Q: What does HSE give for the (001) facet of BaIn4Ge2 in No. 136 (4.5 Å film) (remark: doubtful)?
A: The theoretical direct band gap is 0.234 eV.

Q: What does MS-B86bl give for the (010) facet of CsHgFCl2 in No. 11 (6.7 Å film) (remark: doubtful: the cells may differ in a second way, such as a distortion that only some of them made, so their differences needn't come from the stated change)?
A: The theoretical direct band gap is 3.368 eV.

Task: estimate the r²SCAN result for K2Ag2GeS4 in No. 70.
Answer: theoretical direct band gap 2.135 eV

Task: estimate the HSE06+D3 result for a 2D slab of ordered In0.25Ga0.75Se0.75S0.25 in No. 6 (2 layers).
Answer: theoretical direct band gap 2.461 eV

Task: estimate the HSE result for the (010) facet of HCdOF in No. 31 (11.0 Å film).
Answer: theoretical direct band gap 3.938 eV

Q: What does HISS give for the (101) facet of K2OsO2Cl4 in No. 139 (16.3 Å film)?
A: The theoretical direct band gap is 4.168 eV.

Q: What does HISS give for the (11-20) facet of ordered Cd0.8Zn0.2S0.2Se0.8 in No. 160 (8.4 Å film)?
A: The theoretical direct band gap is 2.743 eV.

Task: estimate the GGA-PBEsol result for the (10-11) facet of SrMg2As2 in No. 164 (10.1 Å film).
Answer: theoretical direct band gap 1.501 eV

Task: estimate the HSE06@PBE result for Ge2Si in I41/amd.
Answer: theoretical direct band gap 1.019 eV

Task: estimate the mTASK result for the (100) surface of CaAl2Se4 in I422 (3.7 Å film).
Answer: theoretical direct band gap 5.090 eV

Task: estimate the HSE result for the (110) facet of half-Heusler ZrIrAs in No. 216 (4.3 Å film).
Answer: theoretical direct band gap 0.570 eV

Q: What does HSE give for the (11-20) surface of GaAlAsSb in R3m (10.4 Å film)?
A: The theoretical direct band gap is 1.425 eV.

Task: estimate the HSE result for the (110) facet of ordered Cd0.75Hg0.25S in No. 31 (10.8 Å film).
Answer: theoretical direct band gap 2.340 eV

Q: What does r²SCAN give for the (100) facet of ordered SrS0.2Se0.8 in No. 139 (6.5 Å film)?
A: The theoretical direct band gap is 1.510 eV.

Q: What does HSE give for the (100) facet of BaNiO2 in No. 63 (8.4 Å film)?
A: The theoretical direct band gap is 1.396 eV.

Q: What does HISS give for a 2D slab of CaSn2S5 in No. 59 (3 layers)?
A: The theoretical direct band gap is 2.782 eV and the orientationally averaged effective hole mass (harmonic average) is 0.676 m0.